Calculated properties

clean W(110), reaction C6H5S* + H2 → PhSH + H* at a full inhibitor layer of benzenethiol (bound by PhSH → C6H5S* + ½ H2; 2.0 per nm²), 1.48 nm² surface unit cell, gas-phase pressure of 10 Pa by transition-state theory on r2SCAN+rVV10 (remark: this method missed its lab check on layers' densities and losses) -> Arrhenius activation energy of desorption of the gaseous product (250 °C) 2.83 eV, log10 of the prefactor of desorption of the gaseous product in s⁻¹ (250 °C) 18.8, log10 of the rate constant of desorption of the gaseous product in s⁻¹ (250 °C) -8.5
clean Ru(0001), reaction AlH3(NMe3) → AlH2(NMe3)* + H* (AlH3(NMe3) = trihydrido(trimethylamine)aluminium) at a full inhibitor layer of butanethiol (bound by BuSH → C4H9S* + ½ H2; 5.7 per nm²), 1.57 nm² surface unit cell, gas-phase pressure of 10 Pa by transition-state theory on optB88-vdW//r2SCAN+rVV10 (remark: not checked against measurements; from a constrained structure, not a true saddle; other bonds change too; the inhibitors move aside, over an unknown barrier; the top may be a constrained point on the way into the layer; with estimated vibrations) -> log10 of the net rate per site in s⁻¹, ignoring competing reactions (150 °C) -26.0, log10 of the net rate per site in s⁻¹, ignoring competing reactions (250 °C) -21.1, log10 of the net rate per site in s⁻¹, ignoring competing reactions (350 °C) -17.7
bare NiSi(010) surface, indexed in Pnma with b as the shortest axis, reaction [C4H9S]* + Ru(EtCp)2 → EtCp* + [C4H9S]Ru(EtCp) (Ru(EtCp)2 = bis(ethylcyclopentadienyl)ruthenium) at a full inhibitor layer of butanethiol (bound by BuSH → C4H9S* + H*; 4.4 per nm²), A = 1.13 nm² per cell by rev-vdW-DF2//r2SCAN+rVV10 (remark: not checked against measurements; from a constrained structure, not a true saddle; the slab has a lower form) -> transition-state energy (relative to the separated reactants) 4.76 eV, activation barrier (from the adsorbed state) 5.46 eV
amorphous HfO2 with 6.7 OH per nm², reaction O-H* + MoCp2H2 → O-MoH2(C5H5)* + CpH (MoCp2H2 = bis(cyclopentadienyl)dihydridomolybdenum), 1.19 nm² cell, gas at 10 Pa by transition-state theory on HSE06-D3(BJ)//r2SCAN+rVV10 (remark: r2SCAN+rVV10 missed its lab check on sticking probabilities; one patch of a glass that a learned potential made) -> log10 of the rate constant of the reaction from the adsorbed state in s⁻¹ (250 °C) -9.8
Cu₂O(100) surface with 5.6 bridging OH per nm² (a model of copper's native oxide), on which O-H* + MoF₆ has given O-MoF₅* + HF, carrying that product, reaction MoF5* + H2 → MoHF4* + HF, A = 1.43 nm² per cell by rev-vdW-DF2//r2SCAN+rVV10 (remark: not checked against measurements; other bonds change too; the precursor's own reaction is doubtful) -> reaction energy (from the separated reactants to the separated products) 1.80 eV, desorption energy of the gaseous product 0.74 eV
α-cristobalite SiO2(101) with 4.9 OCH3 per nm², reaction HfCl4 → HfCl3* + Cl* (opening one of the surface's Si-O bonds), 1.63 nm² cell, gas at 10 Pa by transition-state theory on HSE06-D3(BJ)//r2SCAN+rVV10 (remark: r2SCAN+rVV10 missed its lab check on sticking probabilities; a higher saddle may lie on the way; the product can fall back, so it assumes a further step that takes 1 s; with estimated vibrations) -> log10 of the net rate per site in s⁻¹, ignoring competing reactions (150 °C) -20.8, log10 of the net rate per site in s⁻¹, ignoring competing reactions (250 °C) -19.7, log10 of the net rate per site in s⁻¹, ignoring competing reactions (350 °C) -18.9, log10 of the net rate per site in s⁻¹, ignoring competing reactions (450 °C) -18.3
bare TiN(100) slab, reaction Ru(EtCp)2 → C14H17Ru* + H* (by C-H scission, on the surface's metal atoms; Ru(EtCp)2 = bis(ethylcyclopentadienyl)ruthenium) at a full inhibitor layer of pentanenitrile (bound by BuCN → C5H8N* + ½ H2; 2.8 per nm²), less one molecule per cell,, 1.78 nm² surface unit cell, gas-phase pressure of 10 Pa by transition-state theory on optB88-vdW//r2SCAN+rVV10 (remark: not checked against measurements; its electronic state is in doubt; no saddle was found; the products lie above the transition state; with estimated vibrations) -> log10 of the reaction probability per collision (250 °C) -4.1
(2×1)-reconstructed Si(100) with each dimer capped by one NH₂ and one H (NH₂ groups all on the same side of the row), reaction [C4H9S]* + Ru(tmm)(CO)3 → [C4H9S]Ru(tmm)(CO)2* + CO (Ru(tmm)(CO)3 = tricarbonyl(trimethylenemethane)ruthenium) at a full inhibitor layer of butanethiol (bound by BuSH + NH2* → C4H9S* + NH3; 3.4 per nm²), 1.18 nm² surface unit cell, gas-phase pressure of 10 Pa by transition-state theory on HSE06-D3(BJ)//r2SCAN+rVV10 (remark: not checked against measurements; a spectator ligand has slipped on or left its metal; an unconfirmed saddle; with estimated vibrations) -> log10 of the net rate per site in s⁻¹, ignoring competing reactions (150 °C) -21.1, log10 of the net rate per site in s⁻¹, ignoring competing reactions (250 °C) -17.1, log10 of the net rate per site in s⁻¹, ignoring competing reactions (350 °C) -14.3
bare Mo(110), MoO2Cl2 adsorbed on a full inhibitor layer of benzoic acid (bound by PhCOOH → C7H5O2* + ½ H2; 2.0 per nm²), less one molecule per cell,, 1.54 nm² cell, gas at 10 Pa by transition-state theory on r2SCAN+rVV10 (remark: not checked against measurements; with estimated vibrations) -> log10 of the equilibrium fractional coverage by the intact molecule, ignoring reactions (400 °C) 0.0
amorphous Al₂O₃ surface bearing 7.2 OH groups per nm², reaction GaCl3 → GaCl2* + Cl* at a full inhibitor layer of aniline (bound by aniline + OH* → C6H6N* + H2O; 4.5 per nm²), A = 1.11 nm² per cell by r2SCAN+rVV10 (remark: one patch of a glass that a learned potential made; the slab has a lower form) -> Bader charge of the reacting O atom at the transition state -1.62 e, Bader charge of the reacting Al atom at the transition state 2.58 e, Bader charge of the reacting Ga atom at the transition state 1.70 e, Bader charge of the reacting Cl atom at the transition state -0.63 e
hydroxylated monoclinic ZrO2(-111), with 4.5 bridging OH per nm², carrying the product of Mo(PhEt)2 → Mo(PhEt)* + PhEt, H2 adsorbed, A = 1.33 nm² per cell by transition-state theory on ωB97M-V//r2SCAN+rVV10 (remark: not checked against measurements; the precursor's own reaction is doubtful) -> Arrhenius activation energy of molecular desorption (250 °C) 0.10 eV, log10 of the rate constant of molecular desorption in s⁻¹ (150 °C) 12.6, log10 of the rate constant of molecular desorption in s⁻¹ (250 °C) 12.9, log10 of the rate constant of molecular desorption in s⁻¹ (350 °C) 13.0, log10 of the rate constant of molecular desorption in s⁻¹ (450 °C) 13.1
clean Cu(111), reaction SiH3(NSi2H6) → SiH2(NSi2H6)* + H* at a full inhibitor layer of aniline (bound by aniline → C6H6N* + ½ H2; 5.4 per nm²), less one molecule per cell,, A = 1.48 nm² per cell by optB88-vdW//r2SCAN+rVV10 (remark: not checked against measurements; an unconfirmed saddle; the top may be a constrained point on the way into the layer) -> transition-state energy (relative to the separated reactants) 0.53 eV, activation barrier (from the adsorbed state) 1.04 eV, shift of the transition-state energy by the inhibitor (inhibited less uninhibited surface, each at its best site) 0.75 eV
NH₂/NH-terminated amorphous Si₃N₄ (4.3 NH₂/nm², 4.3 NH/nm²), reaction N-H* + HfCl4 → N-HfCl3* + HCl at a full inhibitor layer of pinacolborane (bound by HBpin + H* → BC6H12O2* + H2; 1.7 per nm²), A = 1.16 nm² per cell by r2SCAN+rVV10 (remark: not checked against measurements; its edge-sharing tetrahedra may be unusually reactive; one patch of a glass that a learned potential made; the slab has a lower form) -> reaction energy (from the separated reactants to the adsorbed products) -0.64 eV
wurtzite CoO(0001) with 5.7 bridging OH per nm² (a model of native cobalt oxide), reaction C4H12NSi* + H2 → C4H13NSi + H* at a full inhibitor layer of bis(dimethylamino)dimethylsilane (bound by SiMe2(NMe2)2 + H* → SiC4H12N* + C2H7N; 2.8 per nm²), A = 1.40 nm² per cell by r2SCAN+rVV10 -> length of the new H-O bond in the product 0.96 Å
H-terminated Ge(100)-(2×1), one H per surface dimer atom, Mo(CO)6 adsorbed, 1.28 nm² surface unit cell, gas-phase pressure of 10 Pa by transition-state theory on ωB97M-V//r2SCAN+rVV10 (remark: not checked against measurements) -> log10 of the equilibrium fractional coverage by the intact molecule, ignoring reactions (250 °C) -8.4
bare NiAl(110) slab, reaction Hf(NMe2)4 → C8H23HfN4* + H* (by C-H scission; Hf(NMe2)4 = tetrakis(dimethylamido)hafnium) at a full inhibitor layer of butanethiol (bound by BuSH → C4H9S* + ½ H2; 6.5 per nm²), 0.92 nm² surface unit cell, gas-phase pressure of 10 Pa by transition-state theory on optB88-vdW//r2SCAN+rVV10 (remark: not checked against measurements; a surface atom is drawn up, over an unknown barrier; crowded by its periodic images; from a constrained structure, not a true saddle; the final products' energy is unknown; the inhibitors move aside, over an unknown barrier; with estimated vibrations) -> log10 of the net rate per site in s⁻¹, ignoring competing reactions (150 °C) -77.1, log10 of the net rate per site in s⁻¹, ignoring competing reactions (250 °C) -63.7, log10 of the net rate per site in s⁻¹, ignoring competing reactions (350 °C) -54.5